Computed values

Compound; Space group; Case; Method; Remark; Result
monoclinic HfO2; P21/c; (Si(Hf)–Ti(Hf)) defect complex, charge 0, C1 symmetry, local vibrational mode: the 2nd highest of 2, mainly a stretch of O-Si; PBEsol at r2SCAN's lattice; "its lab check passed, but had no case like this; may lie within the host's longitudinal optical band"; harmonic wavenumber 822 cm-1
AlN(10-10), with one F on each top Al and one H on each top N; -; etch step *Al + *NH + HCl(g) + H2O(g) → *Al-Cl + *NH-H + H2O(g) (HCl splitting its H-Cl bond over Al and NH, with H2O as the proton's relay), 0.93 nm² cell; r2SCAN+rVV10; -; "highest occupied level of the slab (after the step, with any gaseous product gone, relative to vacuum) -8.75 eV; lowest unoccupied level of the slab (after the step, with any gaseous product gone, relative to vacuum) -3.49 eV; change in the cell's outward dipole (after the step, with any gaseous product gone, from the surface before the step) -0.10 e Å"
Ru vacancy in a stack of amorphous HfO2 between Ru(0001) electrodes; -; electrode surface layer at interface 1, local coordination 1×Hf + 9×Ru, areal concentration 10.5×10¹³ cm⁻²; HSE; "one site in one model; run without spin; only its sign was checked against measurements"; shift of the electron barrier (positive if the effective work function rises) -0.11 eV
amorphous InGaZnO4 quenched at 270 K/ps; -; "O atom (bonded to 2 In and 2 Zn; 3.65 Å from the defect) at an O vacancy holding one H (charge +1; as H on metal; the missing O was bonded to 1 In and 3 Zn; nearest metals Zn at 1.9 Å, Zn at 1.9 Å, Zn at 2.3 Å, In at 2.4 Å and Ga at 3.6 Å)"; LAK on r2SCAN geometries; "such values missed their lab check; a learned potential made the glass"; quadrupole coupling C_Q of ¹⁷O 1.62 MHz
Al; Fm-3m; F_Al–N_i pair (with F off-center), 108-site supercell, F–N distance 2.46 Å, 2 shared host neighbors, F coordinated by 3 Al and N by 4 Al; r²SCAN; -; "change in the relaxation volume on pairing -0.6 Å³; largest displacement of a host atom 0.18 Å; Bader charge of F -1.02 e; shortest F-Al distance 1.86 Å; displacement of F off the lattice site 1.34 Å; Bader charge of N -2.44 e"
reaction Rh(CH2CHCCH2)(Cp)* → Rh(Cp)* + CH2CHCCH2* on Rh(211); -; -; optB88-vdW//rev-vdW-DF2; the same calculation in rev-vdW-DF2 missed its lab check; activation barrier from the adsorbed reactant 0.03 eV
process e⁻ + C3H8 → C2H5 + CH3⁻ (dissociative attachment, gas phase); -; parent molecule: propane; ωB97M-V//ωB97X-D3(BJ); not checked against measurements; thermochemical threshold energy at 0 K 3.71 eV
the gas-phase dissociative ionization e⁻ + Mo(OH)4 → Mo(OH)3⁺ + OH + 2 e⁻; -; -; CCSD(T)//ωB97X-D3(BJ); "not checked against measurements; a ground state's spin is unsure"; thermochemical threshold energy at 0 K 11.11 eV
Si-I; -; Zn(i), neutral charge state, defect density 1×10²⁰ cm⁻³; r2SCAN + T-matrix and Boltzmann transport; this method missed its lab check; "lattice thermal conductivity at 300 K (free paths limited by boundaries to 20 nm) 13.2 W/(m K); lattice thermal conductivity at 300 K (free paths limited by boundaries to 100 nm) 24.7 W/(m K); lattice thermal conductivity at 300 K (free paths limited by boundaries to 1000 nm) 38.1 W/(m K)"
bare monoclinic ZrO2(-111); -; "surface Zr atom (bonded to 6 O, and to Xe of the adsorbate; 1.2 Å below the adsorbate-free surface's top heavy atom) beside reacted XeF2 (split into Xe (on Zr) and 2 × F (on Zr)), coverage 0.75 per nm²"; r2SCAN+rVV10; other products may be lower; "shortest bond length Zr-O 1.99 Å; longest bond length Zr-O 2.29 Å; bond length Zr-Xe (to the adsorbate) 3.34 Å"
amorphous SiO2 surface with an OH density of 4.1 nm⁻²; -; inhibitor layer of 2,2,6,6-tetramethyl-3,5-heptanedione (enol) (bound by Hthd + OH* → C11H19O2* + H2O), 1.45 nm² supercell; ωB97M-V//r2SCAN+rVV10; "r2SCAN+rVV10 missed its lab check on layers' densities and losses; one patch of a glass that a learned potential made; the full layer is unfavourable at 200 °C and 100 Pa; the slab has a lower form"; saturation coverage (until sites run out or further molecules gain over 0.6 eV less than the first) 1.4 molecules per nm²
alpha-Al2O3; R-3c; (Ga(Al)–V(Al)) defect complex, in the most stable geometry along its diffusion pathway; r²SCAN; "a rival form or path lies close; not checked against measurements"; "lowest principal value of the elastic dipole (positive if it expands the crystal) (charge -3, Fermi level at the valence band top) 0.3 eV; middle principal value of the elastic dipole (positive if it expands the crystal) (charge -3, Fermi level at the valence band top) 22.1 eV; highest principal value of the elastic dipole (positive if it expands the crystal) (charge -3, Fermi level at the valence band top) 22.1 eV"
antipolar orthorhombic (Pbca) Hf0.5Zr0.5O2 with Ca on 6.25% of the cation sites and W on 6.25% of the cation sites; -; stress-free, one quasi-random Hf14Zr14Ca2W2O64 cell; r2SCAN+rVV10; not checked against measurements; theoretical band gap (counting any defect levels) 2.89 eV
W (110), bare; -; "reaction MoCp2H2 → MoH(C5H5)2* + H* (MoCp2H2 = bis(cyclopentadienyl)dihydridomolybdenum) at a full inhibitor layer of acetylacetone (enol) (bound by Hacac → C5H7O2* + ½ H2; 2.7 per nm²), 1.48 nm² supercell"; optB88-vdW//r2SCAN+rVV10; "not checked against measurements; other bonds change too; the inhibitors move aside, over an unknown barrier"; reaction energy (from the separated reactants to the adsorbed products) 2.18 eV
supported Sb_4 cluster on bare c-TaN(100) with a distorted substrate; -; adsorbed without reacting with the surface; RPBE; "the same calculation in r2SCAN+rVV10 missed its lab check; a soft, vacancy-free slab, unlike the real crystal"; energy of the heaped or upright form less the flat-lying form 1.01 eV
amorphous multicomponent oxide with In, Ga and Zn cations in a mole ratio of 4:2:3; -; "O atom (bonded to 1 In, 1 Ga and 1 Zn; 3.55 Å from the defect) at an O vacancy holding two H (charge +2; as one H on metal and a hydroxyl; the missing O was bonded to 1 In, 1 Ga and 2 Zn; nearest metals Ga at 1.8 Å, Zn at 2.1 Å, In at 2.5 Å, Zn at 2.9 Å and Zn at 3.5 Å)"; LAK on r2SCAN geometries; "such values missed their lab check; a learned potential made the glass; the sign means little, as η is near 1"; quadrupole coupling C_Q of ¹⁷O -2.76 MHz
the gas-phase dissociation SiF2Br → SiF2 + Br; -; -; B2GP-PLYP-D3(BJ)//ωB97X-D3(BJ); not checked against measurements; bond dissociation energy at 0 K 1.94 eV
electron-impact fragmentation of Co(SiH3)(CO)2 gas into the anion Co(SiH3)(CO)⁻ and the cation CO⁺; -; -; r2SCAN-D4//ωB97X-D3(BJ); "not checked against measurements; a ground state's spin is unsure"; thermochemical threshold energy at 0 K 13.36 eV
LiNbO3; R3c; LiNbO3-type, uniaxial compression along [2-1-10], other stress components relaxed; r²SCAN; -; "transverse strain (perpendicular to the load and to [01-10], at 0.8% compressive strain) 0.2 %; transverse strain (perpendicular to the load and to [01-10], at 2% compressive strain) 0.5 %; transverse strain (perpendicular to the load and to [01-10], at 4% compressive strain) 1.0 %; transverse strain (perpendicular to the load and to [01-10], at 6% compressive strain) 1.5 %; transverse strain (perpendicular to the load and to [01-10], at 8% compressive strain) 2.1 %; transverse strain (perpendicular to the load and to [01-10], at 10% compressive strain) 2.6 %"
nitrided SiO2 on (001) silicon; -; "regular Si-Si bond with added 2 H (charge 0; 1.3 Å into the Si from the interface; nearest its centre are Si at 1.2 Å, H at 1.3 Å and O at 2.0 Å) in a stack"; PBEsol on HSE06 geometries; "atoms' shifts narrowly missed their lab check; one small model of the interface"; "initial-state Si 2p binding-energy shift caused by the defect (one atom 3.1 Å from the defect's centre) 0.02 eV; initial-state Si 2p binding-energy shift caused by the defect (one atom 3.4 Å from the defect's centre) 0.08 eV; initial-state N 1s binding-energy shift caused by the defect (one atom 3.7 Å from the defect's centre) -0.10 eV; initial-state Si 2p binding-energy shift caused by the defect (mean over 2 atoms 3.8 Å from the defect's centre) -0.01 eV; initial-state Si 2p binding-energy shift caused by the defect (one atom 3.9 Å from the defect's centre) 0.05 eV; initial-state Si 2p binding-energy shift caused by the defect (mean over 2 atoms 4.2 Å from the defect's centre) -0.07 eV"
free-standing (011) slab of polar orthorhombic (Pca21) Hf0.5Zr0.5O2 with 8 cation layers; -; P_s along c, interleaved Hf and Zr atomic layers, double-sided H2O adsorption, 5 per side per 37 Å² cell; r2SCAN on r2SCAN+rVV10 geometries; not checked against measurements; energy of the crystal that it was cut from relative to the bulk monoclinic (P21/c) phase 54.6 meV per cation
uncovered TiN(100) compared with amorphous SiO2 having an OH density of 4.1 nm⁻²; -; "initial uptake of tricarbonyl(trimethylenemethane)ruthenium after the inhibitor butanal (100 Pa; a full layer wherever it stays), 10 Pa precursor partial pressure"; transition-state theory on rev-vdW-DF2//r2SCAN+rVV10 (no better than guessing on published processes); "this method missed its lab check on sticking probabilities; first steps on ideal surfaces, not a film's selectivity; one patch of a glass that a learned potential made; the limits are for a further step that takes 1 s or no time; the reference surface relaxed to a lower form; the slab has a lower form; this approach missed its lab check on selectivity; uptake on TiN(100) is rough"; "lower limit of log10 of the uptake rate on TiN(100) over that on SiO2 (250 °C) -20.7; lower limit of log10 of the uptake rate on TiN(100) over that on SiO2 (350 °C) -18.8; upper limit of log10 of the uptake rate on TiN(100) over that on SiO2 (250 °C) -18.3; upper limit of log10 of the uptake rate on TiN(100) over that on SiO2 (350 °C) -13.3"
single gas-phase pair of neutral N and Ti atoms; -; lowest electronic state obtained, classical binary collision, repulsive part of the potential only, energy in the centre-of-mass frame; scalar-relativistic LDA; not checked against measurements; "momentum-transfer cross section (at 100 eV) 1.90 Å²; momentum-transfer cross section (at 300 eV) 1.14 Å²; momentum-transfer cross section (at 1000 eV) 0.523 Å²; momentum-transfer cross section (at 3000 eV) 0.210 Å²"
elementary step TiF2(ads) + H(ads) → TiF(ads) + HF(ads) on the Al-terminated (110) surface of Al3Ti; -; -; r2SCAN+rVV10//rev-vdW-DF2; this method puts whole depositions too far uphill; reaction energy (each species adsorbed separately) 2.03 eV